When an isolated sheet of VTaSnS6 (Cm) (1-layer) is calculated with rev-vdW-DF2, the DOS near E_F (about ±0.2 eV) is 0.410 states/eV per atom, the degree of spin polarisation around E_F is 33.37 % and the highest spin moment of any atom is 1.002 Bohr magnetons.
When substitutional nickel on the copper site in SnAlCuSe4 (Imma) (sublattice concentration 1/4) is calculated with GAM (remark: doubtful: the moment doesn't fit the electron count, so bands are partly filled on this k-mesh), the total magnetic moment per cell is 1.11 Bohr magnetons and the highest spin moment of any atom is 0.798 Bohr magnetons.
When substitutional zinc on the magnesium site (next to 4 Pt and 4 Rh) in Pt2RhMg3 (P-3m1) (sublattice concentration 1/24) is calculated with r²SCAN, the DOS near E_F (about ±0.4 eV) is 0.230 states/eV per atom.
We ran HSE on a HfLaSbO6(11-20) slab (P312) (10.8-Å-thick slab) and found that its calculated band gap E_g is 4.5 eV.
We ran GGA-PBEsol on a (101) slab of PtNb2 (≈12 Å thick, Nb → Ta substitution at the outermost Nb sites) and found that its calculated band gap E_g is 0.0 eV.
We ran SevenNet-l3i5 (machine-learned potential) on substitutional magnesium on the germanium site in Hf3Ge2 (P4/mbm) (sublattice concentration 1/12) and found that its substitution energy E_sub is 2.3 eV.
We ran PET-OMat-S (machine-learned potential) on substitutional hafnium on the titanium site in Ti6ZrSb6 (P6/mmm) (sublattice concentration 1/12) and found that its substitution energy E_sub is 0.4 eV.
When Br substituting for O in Ba2ScIrO6 (Fm-3m) (1 in 18) is calculated with r²SCAN, the substitution energy E_sub is 3.8 eV.